rev-vdW-DF2 predicts that the reaction Mo(C6H6)* → Mo* + C6H6* on Mo(110) precovered with 4.5 CN per nm² (1.12 nm² surface supercell) (remark: this method puts whole depositions too far uphill; the layer rearranges into a higher form than its reference, and a lower one may exist) has a ΔE<sub>rxn</sub> (species adsorbed separately) of 0.43 eV.